DFT (r2SCAN) gives In₂SiO₄F₂ (Pnma) a magnetic moment per atom of 0.0 μ_B/atom. r2SCAN+rVV10 predicts that BeBa₂SiO₂N₂ (C2) has a magnetic moment per atom of 0.0 μ_B/atom. DFT (r2SCAN) predicts that Al₂OsFeTa₂ (Cmcm) has a magnetic moment per atom of 0.4 μ_B/atom. r2SCAN+rVV10 predicts that Ta₃Sr₂Cs₂O₁₀ (I4/mmm) has a magnetic moment per atom of 0.0 μ_B/atom. DFT (r2SCAN) predicts that ZnPt₂Hf (Fm3̄m) has a magnetic moment per atom of 0.0 μ_B/atom. HSE06+D3 predicts that Sn₃SbI₅Cl₄ (P1̄) has a magnetic moment per atom of 0.0 μ_B/atom. DFT (r2SCAN) predicts that MnCa₂O₃ (P3̄m1) has a magnetic moment per atom of 0.0 μ_B/atom. DFT-PBEsol predicts that NaV2O5 (P21/m) has a magnetic moment per atom of 0.0 μ_B/atom. hybrid DFT (HSE06) predicts that brunogeierite (iron(II) orthogermanate) has a magnetic moment per atom of 0.0 μ_B/atom. r2SCAN+rVV10 predicts that Co₈La₃K₂Ge₈ (I4/mmm) has a magnetic moment per atom of 0.0 μ_B/atom. DFT (r2SCAN) gives In₃Sc₅Sr₂O₂ (I4/mmm) a magnetic moment per atom of 0.0 μ_B/atom. r2SCAN+D4 gives VNH₃O₂F (Pc) a magnetic moment per atom of 0.0 μ_B/atom.